ZrCp(NMe2)3 adsorbed on W(110), with half a layer of O in threefold hollows (2×1), molecular adsorption, coverage 0.88 nm⁻² by vdW-DF2 (remark: at best metastable, as a reacted form is lower in r2SCAN+rVV10) => closest bonding distance of adsorbate Zr to surface O 2.29 Å